Crystal	Space group	System	Functional	Remark	Defect formation enthalpy ΔH_f [eV]
potassium stannate	Pnma, orthorhombic	neutral missing potassium atom, 24-atom supercell, elemental reference states	DFT (LDA)	-	4.64
Mg₂GeSiN₄	P2₁, monoclinic	neutral missing magnesium atom (site 2 of 2), 32-atom supercell, elemental reference states	DFT-PBEsol	-	6.54
Sn2Ge2SSe3	R3m	neutral S-on-Sn antisite (next to 3 Se), 32-atom cell, from the pure elements	DFT-PBEsol	doubtful: it includes the strain energy of another functional's geometry	1.88
O3-NaTiO₂	-	neutral sodium-on-titanium antisite defect, 28-atom supercell, elemental reference states	DFT-r2SCAN	doubtful: it includes the strain energy of another functional's geometry	0.56
SnSiO4	I41/amd	neutral Si vacancy, 36-atom cell, from the pure elements	SevenNet-0 (machine-learned potential)	-	13.38
Tl₂As₂SnS₆	P-3, trigonal	neutral sulfur-on-thallium antisite defect, 33-atom supercell, elemental reference states	DFT-PBE	-	1.93
In₂GaAsSb₂	Pm, monoclinic	neutral gallium-on-arsenic antisite defect (next to 4 In), 24-atom supercell, elemental reference states	PET-OMat-S+D3(BJ) (machine-learned potential)	-	1.48
CuAu-ordered GaAlAs₂	P-4m2, tetragonal	neutral aluminum self-interstitial, 32-atom supercell, elemental reference states	PBE+D3(BJ)	doubtful: it includes the strain energy of another functional's geometry	2.75
Mo₄S₅Te₃	P3m1, trigonal	neutral missing tellurium atom (site 1 of 3), 36-atom supercell, elemental reference states	r2SCAN+D3(BJ)	-	1.91
Hf2CN	P4/mmm	neutral N-on-C antisite, 32-atom cell, from the pure elements	DFT-PBE	doubtful: it includes the strain energy of another functional's geometry	-1.51
cobalt triphosphide skutterudite	-	neutral missing cobalt atom, 32-atom supercell, Co-rich conditions	LAK	doubtful: it includes the strain energy of another functional's geometry	5.13
GeSi5	P3m1	neutral Si vacancy (site 4 of 5), 24-atom cell, Ge-rich	AM05	doubtful: it includes the strain energy of another functional's geometry	3.08
Zr3Hf3N8	Imm2	neutral Zr vacancy (6-fold site), 28-atom cell, from the pure elements	MACE-MPA-0+D3(BJ) (machine-learned potential)	-	9.68
Co₃NiSi₈	I4/mmm, tetragonal	neutral missing cobalt atom (site 2 of 2), 24-atom supercell, elemental reference states	DFT-r2SCAN	doubtful: it includes the strain energy of another functional's geometry	2.64
Ta₂V₃Mn	R-3m, rhombohedral	neutral missing vanadium atom, 24-atom supercell, elemental reference states	DFT-PBEsol	-	3.66
PtSe2	-	neutral Pt-on-Se antisite in a sheet, 36-atom cell, Pt-rich	PET-OMat-S (machine-learned potential)	-	1.56